| formula | case | functional | remark | result |
|---|---|---|---|---|
| gas-phase reaction of Ir(hfac)(CO) with CH4 to give IrH(hfac)(CH3)(CO) | hfac: hexafluoroacetylacetonate | PBE0-D3(BJ)//ωB97X-D3(BJ) | the same calculation in ωB97M-V missed its lab check on transition metals' reaction enthalpies | reaction enthalpy ΔHr (298 K) -129.9 kJ/mol |
| gas-phase reaction SiHI2N(CH3)2 + HI → SiI3N(CH3)2 + H2 | - | CCSD(T)//ωB97X-D3(BJ) | - | reaction enthalpy ΔHr (298 K) -64.0 kJ/mol |
| gas-phase oxidative addition Ru(cymene) + Si2H6 → Ru(cymene)(SiH3)2 | cymene: p-cymene | r2SCAN-D4//ωB97X-D3(BJ) (ωB97X-V for some structures) | the same calculation in ωB97M-V missed its lab check on transition metals' reaction enthalpies; a species has a lower, rearranged form; a species is a high-lying triplet, not what would really form | reaction enthalpy ΔHr (298 K) -197.1 kJ/mol |
| the gas-phase reaction CF2C(OH)CHC(CF3)OH → CF2CCHC(CF3)O + H2O | - | optB88-vdW//PBE0-D3(BJ) | not checked against measurements | heat of reaction, ΔH, at 298 K 112.1 kJ/mol |